First-principles data

We ran DFT (r2SCAN) on a neutral Tl vacancy in KTlCl2 in R-3m (28-atom cell, from the pure elements) and found that its formation energy is 2.88 eV.
When a neutral In vacancy in wurtzite InN in P63mc (36-atom cell, In-rich) is calculated with DFT (r2SCAN), the formation energy is 6.45 eV.